DFT results

transition-state theory on r2SCAN+rVV10 gives the reaction O-H* + AlMe2(OiPr) → O-AlMe(OiPr)* + CH4 (AlMe2(OiPr) = isopropoxodimethylaluminium) at a full inhibitor layer of bis(dimethylamino)dimethylsilane (bound by SiMe2(NMe2)2 + H* → SiC4H12N* + C2H7N; 2.1 per nm²), less one molecule per cell, on OH-terminated amorphous SiO₂ (4.1 OH nm⁻²) (1.45 nm² cell, gas at 10 Pa) (remark: not checked against measurements; one patch of a glass that a learned potential made; the reference layer relaxed to a lower form; the slab has a lower form; with estimated vibrations) a lg(r_net / s⁻¹) per site, competing pathways excluded, T = 150 °C of -1.7, a lg(r_net / s⁻¹) per site, competing pathways excluded, T = 250 °C of 0.5 and a lg(r_net / s⁻¹) per site, competing pathways excluded, T = 350 °C of 0.0.
transition-state theory on r2SCAN+rVV10 predicts that the reaction Zr(NMe2)4 → C8H23N4Zr* + H* (by C-H scission, on the surface's metal atoms; Zr(NMe2)4 = tetrakis(dimethylamido)zirconium) on bare TiN(100) (1.16 nm² cell, gas at 10 Pa) (remark: this method missed its lab check on sticking probabilities; assumes that the H is carried off; crowded by its periodic images) has a lg(r_net / s⁻¹) per site, competing pathways excluded, T = 150 °C of 3.4, a lg(r_net / s⁻¹) per site, competing pathways excluded, T = 250 °C of 4.1, a lg(r_net / s⁻¹) per site, competing pathways excluded, T = 350 °C of 4.1 and a lg(r_net / s⁻¹) per site, competing pathways excluded, T = 450 °C of 4.1.